DFT results

DFT (r2SCAN) gives Ti2NbMo (Imm2) an Allen-Dynes logarithmic average frequency ωln calculated with the r2SCAN functional of 17.9 meV, a London magnetic penetration depth of the defect-free crystal from r2SCAN of 57 nm, a coherence length ξ of the defect-free superconductor calculated with the r2SCAN functional of 17 nm, a r2SCAN superconducting gap anisotropy on the Fermi surface of 32 % and an electron–phonon coupling constant times mean square phonon energy in r2SCAN of 399 meV².

DFT (r2SCAN) gives ScTi2N (Cmmm, No. 65) an Allen-Dynes logarithmic average frequency ωln calculated with the r2SCAN functional of 27.4 meV, a London magnetic penetration depth of the defect-free crystal from r2SCAN of 63 nm, a coherence length ξ of the defect-free superconductor calculated with the r2SCAN functional of 567 nm and an electron–phonon coupling constant times mean square phonon energy in r2SCAN of 450 meV².

DFT (r2SCAN) gives molybdenum monoboride (I41/amd, No. 141) an Allen-Dynes logarithmic average frequency ωln calculated with the r2SCAN functional of 32.0 meV, a London magnetic penetration depth of the defect-free crystal from r2SCAN of 42 nm, a coherence length ξ of the defect-free superconductor calculated with the r2SCAN functional of 951 nm and an electron–phonon coupling constant times mean square phonon energy in r2SCAN of 666 meV².